## silicon carbodiimide nitride (Si2CN4) [No. 41], point defect Re_C
hybrid DFT (HSE06) results
Re–N nearest-neighbour bond length for charge +3: 1.68 Å
off-center displacement of Re (charge state +3): 2.07 Å
Re–N nearest-neighbour bond length for charge +2: 1.70 Å
off-center displacement of Re (charge state +2): 1.06 Å
Re–N nearest-neighbour bond length for charge +1: 1.71 Å
off-center displacement of Re (charge state +1): 1.11 Å